{"formula": "CaGa2Sr2", "sg": "R-3m", "xc": "r2SCAN meta-GGA", "modulus of the calcium nuclear quadrupole coupling e²Qq/h [MHz]": 0.083, "highest pure quadrupole resonance frequency of calcium [MHz]": 0.018, "principal component of the electric field gradient at the gallium site [×10²¹ V/m²]": -4.56, "Ga quadrupolar asymmetry parameter ηQ": 0.00, "modulus of the gallium nuclear quadrupole coupling e²Qq/h [MHz]": 18.8, "highest pure quadrupole resonance frequency of gallium [MHz]": 9.42}
{"formula": "BClDy4O7", "sg": "P21/c", "xc": "r2SCAN meta-GGA", "modulus of the chlorine nuclear quadrupole coupling e²Qq/h [MHz]": 6.48, "highest pure quadrupole resonance frequency of chlorine [MHz]": 3.28}
{"formula": "KAl2(PO4)2F·4H2O", "sg": "Pba2", "xc": "r2SCAN+rVV10", "modulus of the aluminum nuclear quadrupole coupling e²Qq/h [MHz]": 1.89, "highest pure quadrupole resonance frequency of aluminum [MHz]": 0.532, "principal component of the electric field gradient at the phosphorus site [×10²¹ V/m²]": -0.73, "P quadrupolar asymmetry parameter ηQ": 0.33, "principal component of the electric field gradient at the fluorine site [×10²¹ V/m²]": 8.75, "F quadrupolar asymmetry parameter ηQ": 0.28}
{"formula": "Al2Ca2Ge2Sr", "sg": "Immm", "xc": "r2SCAN meta-GGA", "modulus of the calcium nuclear quadrupole coupling e²Qq/h [MHz]": 0.637, "highest pure quadrupole resonance frequency of calcium [MHz]": 0.136, "principal component of the electric field gradient at the aluminum site [×10²¹ V/m²]": -0.98, "Al quadrupolar asymmetry parameter ηQ": 0.47, "modulus of the aluminum nuclear quadrupole coupling e²Qq/h [MHz]": 3.46, "highest pure quadrupole resonance frequency of aluminum [MHz]": 0.999}
{"formula": "K2Po(OH)6", "sg": "R-3", "xc": "r2SCAN meta-GGA", "modulus of the hydrogen nuclear quadrupole coupling e²Qq/h [MHz]": 0.241, "highest pure quadrupole resonance frequency of hydrogen [MHz]": 0.183}
{"formula": "AlGa2Ta", "sg": "I-4m2", "xc": "r2SCAN meta-GGA", "modulus of the aluminum nuclear quadrupole coupling e²Qq/h [MHz]": 3.96, "highest pure quadrupole resonance frequency of aluminum [MHz]": 1.19}
{"formula": "Al2Co2MnPt2Ti", "sg": "P-4m2", "xc": "r2SCAN meta-GGA", "modulus of the manganese nuclear quadrupole coupling e²Qq/h [MHz]": 2.56, "highest pure quadrupole resonance frequency of manganese [MHz]": 0.768, "principal component of the electric field gradient at the cobalt site [×10²¹ V/m²]": 0.92, "Co quadrupolar asymmetry parameter ηQ": 0.08, "modulus of the cobalt nuclear quadrupole coupling e²Qq/h [MHz]": 9.31, "highest pure quadrupole resonance frequency of cobalt [MHz]": 1.99}
{"formula": "Ag6GaZn2", "sg": "C2/c", "xc": "r2SCAN meta-GGA", "modulus of the gallium nuclear quadrupole coupling e²Qq/h [MHz]": 5.75, "highest pure quadrupole resonance frequency of gallium [MHz]": 3.00}
{"formula": "Ca2Pd6Sb", "sg": "C2/m", "xc": "r2SCAN meta-GGA", "modulus of the antimony nuclear quadrupole coupling e²Qq/h [MHz]": 163, "highest pure quadrupole resonance frequency of antimony [MHz]": 47.2}
{"formula": "Ag2TeS", "sg": "Cm", "xc": "r2SCAN+rVV10", "modulus of the sulfur nuclear quadrupole coupling e²Qq/h [MHz]": 26.9, "highest pure quadrupole resonance frequency of sulfur [MHz]": 13.5}
{"formula": "LaSSeSr", "sg": "R3m", "xc": "r2SCAN+rVV10", "modulus of the lanthanum nuclear quadrupole coupling e²Qq/h [MHz]": 0.378, "highest pure quadrupole resonance frequency of lanthanum [MHz]": 0.081, "principal component of the electric field gradient at the selenium site [×10²¹ V/m²]": 0.94, "Se quadrupolar asymmetry parameter ηQ": 0.00, "principal component of the electric field gradient at the sulfur site [×10²¹ V/m²]": -0.24, "S quadrupolar asymmetry parameter ηQ": 0.00}
{"formula": "Ca3Mg2In", "sg": "Cmmm", "xc": "r2SCAN meta-GGA", "modulus of the indium nuclear quadrupole coupling e²Qq/h [MHz]": 75.5, "highest pure quadrupole resonance frequency of indium [MHz]": 12.6}
{"formula": "Ge3HfRu3Sc2", "sg": "Amm2", "xc": "r2SCAN meta-GGA", "modulus of the hafnium nuclear quadrupole coupling e²Qq/h [MHz]": 539, "highest pure quadrupole resonance frequency of hafnium [MHz]": 114}
{"formula": "LiCeIn2Cl6", "sg": "C2/m", "xc": "r2SCAN+U", "modulus of the indium nuclear quadrupole coupling e²Qq/h [MHz]": 27.3, "highest pure quadrupole resonance frequency of indium [MHz]": 4.36}
{"formula": "Ba2CuF6", "sg": "Cmce", "xc": "r2SCAN+U", "modulus of the copper nuclear quadrupole coupling e²Qq/h [MHz]": 106, "highest pure quadrupole resonance frequency of copper [MHz]": 53.9}
{"formula": "AgRhS2", "sg": "R-3m", "xc": "r2SCAN meta-GGA", "modulus of the sulfur nuclear quadrupole coupling e²Qq/h [MHz]": 3.14, "highest pure quadrupole resonance frequency of sulfur [MHz]": 1.57}
{"formula": "GaNaS3", "sg": "P21", "xc": "r2SCAN meta-GGA", "modulus of the gallium nuclear quadrupole coupling e²Qq/h [MHz]": 10.4, "highest pure quadrupole resonance frequency of gallium [MHz]": 5.22}
{"formula": "As3CaSrZn2", "sg": "C2/m", "xc": "r2SCAN meta-GGA", "modulus of the calcium nuclear quadrupole coupling e²Qq/h [MHz]": 0.553, "highest pure quadrupole resonance frequency of calcium [MHz]": 0.116}
{"formula": "Mo6Se8Sr", "sg": "R-3", "xc": "r2SCAN meta-GGA", "modulus of the molybdenum nuclear quadrupole coupling e²Qq/h [MHz]": 1.66, "highest pure quadrupole resonance frequency of molybdenum [MHz]": 0.487}
{"formula": "Ni8GaGe2", "sg": "C2/m", "xc": "r2SCAN meta-GGA", "modulus of the germanium nuclear quadrupole coupling e²Qq/h [MHz]": 30.8, "highest pure quadrupole resonance frequency of germanium [MHz]": 4.88}
{"formula": "LaTa2Ru2", "sg": "I4/mmm", "xc": "r2SCAN meta-GGA", "modulus of the tantalum nuclear quadrupole coupling e²Qq/h [MHz]": 2024, "highest pure quadrupole resonance frequency of tantalum [MHz]": 434, "principal component of the electric field gradient at the ruthenium site [×10²¹ V/m²]": -9.41, "Ru quadrupolar asymmetry parameter ηQ": 0.00, "modulus of the ruthenium nuclear quadrupole coupling e²Qq/h [MHz]": 105, "highest pure quadrupole resonance frequency of ruthenium [MHz]": 31.4}
{"formula": "HfMoSi", "sg": "Pnma", "xc": "r2SCAN meta-GGA", "modulus of the molybdenum nuclear quadrupole coupling e²Qq/h [MHz]": 3.39, "highest pure quadrupole resonance frequency of molybdenum [MHz]": 0.902, "principal component of the electric field gradient at the silicon site [×10²¹ V/m²]": -1.72, "Si quadrupolar asymmetry parameter ηQ": 0.10}
{"formula": "CuNb3Ru4", "sg": "I4/mmm", "xc": "r2SCAN meta-GGA", "modulus of the copper nuclear quadrupole coupling e²Qq/h [MHz]": 3.63, "highest pure quadrupole resonance frequency of copper [MHz]": 1.82}
{"formula": "clinopyroxene CaGe2O6Zn", "xc": "r2SCAN meta-GGA", "modulus of the zinc nuclear quadrupole coupling e²Qq/h [MHz]": 2.23, "highest pure quadrupole resonance frequency of zinc [MHz]": 0.613, "principal component of the electric field gradient at the germanium site [×10²¹ V/m²]": -11.2, "Ge quadrupolar asymmetry parameter ηQ": 0.62, "modulus of the germanium nuclear quadrupole coupling e²Qq/h [MHz]": 53.0, "highest pure quadrupole resonance frequency of germanium [MHz]": 8.56}